First-principles data

| crystal | space group | system | functional | remark | result |
|---|---|---|---|---|---|
| tetragonal Ga<sub>2</sub>MgN<sub>4</sub>Si | I-42m | - | r2SCAN meta-GGA | - | r2SCAN Boltzmann-transport lattice thermal conductivity κ<sub>l</sub> along the best-conducting direction at 300 K 88.98 W/m·K |
| LiPtPb4 | I4/mcm | - | r2SCAN meta-GGA | - | net magnetization 0.00 μB/atom |
| triclinic AgO<sub>6</sub>V<sub>2</sub> | P-1 | - | r²SCAN+U | - | density 4.87 g/cc; decomposition energy ΔE<sub>d</sub> (compound minus competing phases) 7 meV atom⁻¹ |
| rhombohedral HgP | R-3m | - | HSE06 hybrid DFT | - | calculated electronic band gap 0.16 eV |
| cubic MgSe | F-43m | temperature: 300 | Boltzmann equation in PET-MAD, on a structure that the potential relaxed and DFT didn't | - | mean lattice thermal conductivity κ<sub>L</sub> at 300 K (BTE, machine learning potential) 24.73 W/m·K; κ<sub>L</sub> along the highest-κ<sub>L</sub> direction (BTE, MLIP, 300 K) 24.73 W/m·K; lowest principal lattice thermal conductivity (LTC) at 300 K from a phonon BTE calculation with a machine learning potential (MLP) 24.73 W/m·K; ratio of κ<sub>L</sub> along the most conductive direction to that along the least conductive at 300 K (Boltzmann transport, ML interatomic potential) 1.00; average isotopically pure lattice thermal conductivity at 300 K (BTE, machine-learning potential) 27.55 W/m·K; average phonon broadening relative to mode frequency at 300 K from the BTE with a machine-learning force field 0.67 % |
| trigonal NSn<sub>2</sub>Ti<sub>6</sub> | P-3m1 | - | r2SCAN meta-GGA | - | volume 16.2 Å³ per atom |
| orthorhombic S<sub>2</sub>Sc<sub>2</sub>Se | Immm | - | strained cells' levels (r²SCAN, without spin-orbit coupling) | - | conduction-band deformation potential 3.4 eV |
| tetragonal Ag<sub>2</sub>SiTe<sub>4</sub>Zn | I-4 | carriers: holes | HSE06 with spin-orbit coupling where it matters, averaged at 300 K, over all directions | - | average hole effective mass (HSE06) 0.43 m0 |
| pyrochlore Lu<sub>2</sub>O<sub>7</sub>Ti<sub>2</sub> | - | - | ensemble Monte Carlo (on r²SCAN's valleys corrected by HSE06) | with imaginary phonons left out | drift velocity of electrons in an electric field of 300 kV/cm 0.48 10⁷ cm/s |
| orthorhombic Fe<sub>2</sub>S<sub>4</sub>Si | Pnma | - | r2SCAN meta-GGA | - | formation energy from the elements -0.60 eV/atom |
| trigonal Bi<sub>2</sub>SeY<sub>3</sub> | P-3m1 | - | r2SCAN meta-GGA | - | volume 28.9 Å³ per atom |
| orthorhombic O<sub>5</sub>SrTi<sub>2</sub> | Pmmn | - | Boltzmann equation in r²SCAN | - | relative coherence contribution to the lattice thermal conductivity at 300 K (BTE, r2SCAN) 4.91 %; lattice thermal conductivity anisotropy ratio κ<sub>max</sub>/κ<sub>min</sub> at 300 K (BTE, r2SCAN) 2.39; lowest principal lattice thermal conductivity at 300 K from the phonon Boltzmann equation with r2SCAN force constants 4.58 W/m·K; mean phonon Γ/ω at 300 K (r2SCAN BTE) 1.56 %; mean phonon thermal conductivity at 300 K calculated with the r2SCAN functional 7.21 W/m·K |